Computed values

| Crystal | Symmetry | System | Functional | Remark | Result |
|---|---|---|---|---|---|
| reaction Ta(N(CH3)2)2* → Ta(N(CH3)2)* + N(CH3)2* on N-terminated ε-TaN(10-11) | - | - | harmonic transition-state theory on rev-vdW-DF2 | this method missed its lab check on barriers | log10 of the forward rate constant in s⁻¹ (200 °C) 3.6; log10 of the forward rate constant in s⁻¹ (300 °C) 5.2; log10 of the forward rate constant in s⁻¹ (400 °C) 6.3; log10 of the backward rate constant in s⁻¹ (300 °C, per site at unit coverages) 5.7 |
| Ni on Hf's site in free-standing monolayer 1T-HfS2 | - | - | r2SCAN+rVV10 | the carrier is lower when delocalised; such values missed their lab check | transition level above valence band (+2/+1) -0.34 eV; transition level below conduction band (+2/+1) 1.97 eV; transition level relative to the vacuum level (+2/+1) -7.05 eV; transition level above valence band (+1/0) -0.57 eV; transition level below conduction band (+1/0) 2.19 eV; transition level relative to the vacuum level (+1/0) -7.28 eV |
| baddeleyite (zirconia) | - | Re replacing Zr (Re_{Zr}), net spin moment: 2 μB for charge -1, 1 μB for charge -2, metastable defect configuration for charge -2 | HISS | one charge is never the lowest (negative U); a lower electronic state was found; the host also self-traps holes; such values missed their lab check | vertical emission energy if radiative (hole capture at charge -2) 5.07 eV |
| *CNH₂ → *CNH + *H on C54-TiSi₂(111) (Si-terminated) | - | - | rev-vdW-DF2 | not checked against measurements; the surface itself rearranges | reaction energy (each species adsorbed separately) 0.06 eV |
| RbTaO₃ in the hexagonal 4H structure | - | at zero stress | LDA | not checked against measurements; the 4H hexagonal cell's phonons weren't tested | energy relative to the perovskite phase 429.6 meV per formula unit |
| diamond cubic silicon | Fd3̄m | B on a lattice site neighboring a Fe interstitial (B_{Si}–Feᵢ), charge 0, spin 3/2, about C3v symmetry, nucleus: Si with 4 Si at 2.35 to 2.36 Å, 4.62 Å from the atom with the most spin, mean of 3 alike | PBEsol on HSE06 geometries | - | net spin on the atom (in its Voronoi cell) 0.013 electrons |
| an isolated pair of neutral Ru and Ag atoms | - | lowest electronic state found, head-on collision, by centre-of-mass energy | scalar-relativistic MP2 | not checked against measurements | distance of closest approach (at 1000 eV) 0.697 Å |
| gas-phase reaction Ta(OMe)5 + HF → TaF(OMe)4 + MeOH | - | - | PBE0-D3(BJ) | not checked against measurements; the reactants first form a complex; a lower saddle may have been missed; the barrier from the reactants' complex may be much higher | activation enthalpy at 298 K (one step, from separated reactants) -35.0 kJ/mol; activation entropy at 298 K and 1 bar (one step, from separated reactants) -149 J/(mol K) |
| amorphous mixed oxide of indium, gallium and zinc in the atomic proportions 1:1:4 | - | Zn atom (bonded to 4 O at 1.96 to 2.06 Å), defect-free, melt-quenched sample 4 | r²SCAN | such values missed their lab check; a learned potential made the glass | quadrupole coupling C_Q of ⁶⁷Zn 22.8 MHz; field-gradient asymmetry η 0.65 |
| rock salt AlN with Mg on 4.17% of the cation sites and O on 4.17% of the anion sites | - | stress-free, one quasi-random Al46Mg2N46O2 cell | GGA-PBEsol | not checked against measurements | lattice constant a 4.055 Å |
| rutile-structured TiO₂ with 1 aluminum substituted for titanium and 1 interstitially incorporated hydrogen per 8 formula units | - | most stable structure found, P1 symmetry, monodomain (110) film epitaxially constrained to IrO₂, axes referred to ideal rutile with a ≤ b, evaluated at fixed strain and 0 K | LDA | the same calculation in r2SCAN+rVV10 missed its lab check; the cell is polar, so this may be a frozen ferroelectric's response; r2SCAN+rVV10 missed a lab check of how strain shifts anatase's soft mode; undoped rutile TiO2 comes out much too soft | polarization induced by 1 MV/cm (normal to the film, in the softer sense) 7.05 μC/cm²; energy density stored at 1 MV/cm (normal to the film, in the softer sense) 3.62 J/cm³ |
| gas-phase dissociative electron attachment e⁻ + InMe(OSiH3) → InMe⁻ + SiH3O | - | - | B2GP-PLYP-D3(BJ)//ωB97X-D3(BJ) | not checked against measurements | thermochemical threshold energy at 0 K 2.71 eV |
| AlN(101̄0) fully covered with Al–NH₂ and N–H groups (one adsorbate per top-layer Al or N) | - | band of the symmetric N-H stretch of weakly hydrogen-bonded NH2 bonded to Al and Hf (one mode per cell) at the reacting site after the step N-H* + Hf(NMe2)4 → N-Hf(NMe2)3* + HNMe2, supercell cross-section 0.9 nm² | GGA-PBEsol | the product may have lower forms | mean length of the stretching bonds 1.035 Å |
| third intermediate in the aqueous cleavage of the Al-O bond of Al(OH)2(H2O)-OSi(OH)3 (a cluster model of a silicate of Al) by HF2⁻ with NH4⁺ | - | 3 further explicit waters, etchant at 1 mol/L, its parts already together, a path on which the metal first binds the new group; at this point: with the bond whole and a new group other than water on the metal | B3LYP-D4/C-PCM | - | Al-O distance (bond to the leaving group) 2.087 Å |
| RuOF₃ on the (0001) surface of ruthenium | - | - | r2SCAN+rVV10//rev-vdW-DF2 | the same calculation in rev-vdW-DF2 missed its lab check | adsorption energy (negative if bound) -5.13 eV; formation energy (against Ru(s), HF(g), H2O(g) and H2(g)) -0.41 eV |
| atomic I adsorbed on α-cristobalite SiO2(101) with 4.9 single silanols per nm² | - | surface concentration 0.61E14 cm-2 | rev-vdW-DF2//r2SCAN+rVV10 | the same calculation in r2SCAN+rVV10 missed its lab check | adsorption energy (negative if bound) -0.37 eV; adsorption energy (against half a free I2 molecule) 0.75 eV |